{"compound": "rhombohedral Ga4Al3P3Sb4", "space_group": "R3m, #160", "method": "SevenNet-l3i5 (machine-learned potential)", "C44 [GPa]": 24.66, "ν (Hill average)": 0.292, "calculated Vickers hardness (empirical relation) [GPa]": 3.939, "longitudinal wave velocity of the polycrystalline aggregate [km s⁻¹]": 4.520, "shear sound speed (polycrystalline) [km s⁻¹]": 2.451, "Debye temperature (elastic) [K]": 276.0}
{"compound": "tetragonal YHfAu4", "space_group": "P4/mmm, #123", "method": "PET-OMAD-S (machine-learned potential)", "C44 [GPa]": 54.47, "ν (Hill average)": 0.346}
{"compound": "trigonal Cr2WRh9", "space_group": "P-3m1, #164", "method": "PET-OMat-S (machine-learned potential)", "C44 [GPa]": 132.4, "ν (Hill average)": 0.223, "longitudinal wave velocity of the polycrystalline aggregate [km s⁻¹]": 5.872, "shear sound speed (polycrystalline) [km s⁻¹]": 3.507, "Debye temperature (elastic) [K]": 480.6}
{"compound": "tetragonal PdAl5", "space_group": "I4/mcm, #140", "method": "PET-MAD-S 1.6 (machine-learned potential)", "C44 [GPa]": 44.23, "ν (Hill average)": 0.284, "longitudinal wave velocity of the polycrystalline aggregate [km s⁻¹]": 6.396, "shear sound speed (polycrystalline) [km s⁻¹]": 3.510, "Debye temperature (elastic) [K]": 456.1}
{"compound": "hexagonal Sc3PtGa2Al3", "space_group": "P-62m, #189", "method": "PET-OMat-S (machine-learned potential)", "C44 [GPa]": 87.92, "ν (Hill average)": 0.212, "longitudinal wave velocity of the polycrystalline aggregate [km s⁻¹]": 5.785, "shear sound speed (polycrystalline) [km s⁻¹]": 3.496, "Debye temperature (elastic) [K]": 439.7}
{"compound": "rhombohedral LaLuS2", "space_group": "R3m, #160", "method": "PET-OMat-S (machine-learned potential)", "C44 [GPa]": 64.58, "ν (Hill average)": 0.250, "longitudinal wave velocity of the polycrystalline aggregate [km s⁻¹]": 4.649, "shear sound speed (polycrystalline) [km s⁻¹]": 2.683, "Debye temperature (elastic) [K]": 313.3}
{"compound": "tetragonal NaMgBN2", "space_group": "I-4m2, #119", "method": "PET-OMAD-S (machine-learned potential)", "C44 [GPa]": 9.54, "ν (Hill average)": 0.389}
{"compound": "tetragonal LaCu2Zn2B", "space_group": "P4/mmm, #123", "method": "MACE-MPA-0 (machine-learned potential)", "C44 [GPa]": 40.72, "ν (Hill average)": 0.307, "longitudinal wave velocity of the polycrystalline aggregate [km s⁻¹]": 4.298, "shear sound speed (polycrystalline) [km s⁻¹]": 2.269, "Debye temperature (elastic) [K]": 298.8}
{"compound": "BaMgGa3", "space_group": "I-4m2", "method": "PET-MAD-S 1.6 (machine-learned potential)", "C44 [GPa]": 43.71, "ν (Hill average)": 0.193, "longitudinal wave velocity of the polycrystalline aggregate [km s⁻¹]": 4.100, "shear sound speed (polycrystalline) [km s⁻¹]": 2.529, "Debye temperature (elastic) [K]": 289.6}
{"compound": "MnV3P2", "space_group": "I4mm", "method": "PET-OMat-S (machine-learned potential)", "C44 [GPa]": 91.93, "ν (Hill average)": 0.309}
{"compound": "hexagonal Sc2Te", "space_group": "P6_3mc, #186", "method": "MACE-MPA-0 (machine-learned potential)", "C44 [GPa]": 28.17, "ν (Hill average)": 0.270, "longitudinal wave velocity of the polycrystalline aggregate [km s⁻¹]": 4.128, "shear sound speed (polycrystalline) [km s⁻¹]": 2.318, "Debye temperature (elastic) [K]": 258.4}
{"compound": "hexagonal BaPdIn", "space_group": "P-6m2, #187", "method": "DFT (PBEsol)", "C44 [GPa]": 13.89, "direction-averaged Drude plasma frequency [eV]": 4.449, "ab-plane unscreened plasma frequency [eV]": 4.838, "ħω_p,c [eV]": 3.546, "bulk resistivity × MFP, directional mean [10⁻¹⁶ Ω m²]": 16.08, "product of resistivity and electron mean free path in the ab plane [10⁻¹⁶ Ω m²]": 14.91}